According to HSE06, Al2 S1 Se2 (C2/m) has a calculated 1L band gap of 3.06 eV.

At the r²SCAN+rVV10 with HSE06 band edges level, interstitial H (H_i) in Ga4 Sb2 Se1 Sn1 (I-42m) (at the defect's most favorable μ limit) (remark: further charges may be stable) shows a formation energy at the VBM for charge state +1 of 1.16 eV and a formation energy at the VBM for charge state -1 of 2.37 eV.